- additional N atom in a-W$_2$C, in one cell, at the highest saddle of the easiest endless path, with nearby atoms W 1.88, W 1.96, W 2.15, W 2.16 Å away, without zero-point energy: PBEsol on rescaled r2SCAN geometries (remark: not checked against measurements; the chain of hops may not join up in DFT; for H in metallic glasses such barriers are mostly above the measured ones; a learned potential made the glass) overall activation barrier per atom for permeation from N$_2$ in the gas phase 1.18 eV
- an extra H atom in amorphous TaC, mean over cells, without zero-point energy: r2SCAN (remark: not checked against measurements; for H in metallic glasses such barriers are mostly above the measured ones; a learned potential made the glass) overall activation barrier per atom for permeation from H$_2$ in the gas phase 1.16 eV
- an extra C atom in amorphous TaC, in one cell, at the highest saddle of the easiest endless path, with nearby atoms C 1.39, Ta 2.02, Ta 2.05, Ta 2.31 Å away, without zero-point energy: RPBE on rescaled r2SCAN geometries (remark: not checked against measurements; exchange with the host's own atoms wasn't searched, and may be easier; for H in metallic glasses such barriers are mostly above the measured ones; a learned potential made the glass) activation energy for permeation per atom, referenced to carbon in diamond 2.64 eV, E$_a$,diff 2.67 eV
- additional B atom in a-Ta$_{36}$Si$_{14}$N$_{50}$, in one cell, at the highest saddle of the easiest endless path, with nearby atoms N 1.87, Si 1.96, Ta 2.07, Ta 2.11, Ta 2.19 Å away, without zero-point energy: PBEsol on rescaled r2SCAN geometries (remark: not checked against measurements; for H in metallic glasses such barriers are mostly above the measured ones; a learned potential made the glass) apparent activation energy of permeation per atom, α-rhombohedral B reference 1.86 eV, E$_a$,diff 1.97 eV
- additional O atom in a-Hf$_{41}$Si$_{11}$N$_{48}$, in one cell, at the highest saddle of the easiest endless path, with nearby atoms Si 1.69, Si 1.73, Hf 2.34 Å away, without zero-point energy: RPBE on rescaled r2SCAN geometries (remark: not checked against measurements; for H in metallic glasses such barriers are mostly above the measured ones; a learned potential made the glass) activation energy for permeation per atom relative to triplet O$_2$ gas -2.19 eV, E$_a$,diff 2.93 eV
- additional B atom in a-W$_2$N, mean over cells, without zero-point energy: RPBE on rescaled r2SCAN geometries (remark: not checked against measurements; a cell of the glass isn't fully settled; the settled glass's own saddles weren't calculated, which makes the barrier unsure; for H in metallic glasses such barriers are mostly above the measured ones; a learned potential made the glass) apparent activation energy of permeation per atom, α-rhombohedral B reference 1.46 eV
- additional Ar atom in a-WSi$_2$, in one cell, at the highest saddle of the easiest endless path, with nearby atoms W 2.59, Si 2.61, Si 2.62, Si 2.65, Si 2.70, W 3.21, W 3.32 Å away, without zero-point energy: PBEsol on rescaled r2SCAN geometries (remark: not checked against measurements; for H in metallic glasses such barriers are mostly above the measured ones; a learned potential made the glass) activation energy for permeation per atom, referenced to gaseous Ar 8.44 eV
- an extra He atom in amorphous Ti42Si8N50, in one cell, at the highest saddle of the easiest endless path, with nearby atoms Ti 1.96, N 2.17, N 2.25 Å away, without zero-point energy: PBEsol on rescaled r2SCAN geometries (remark: not checked against measurements; a cell of the glass isn't fully settled; the settled glass's own saddles weren't calculated, which makes the barrier unsure; for H in metallic glasses such barriers are mostly above the measured ones; a learned potential made the glass) activation energy for permeation per atom, referenced to gaseous He 1.70 eV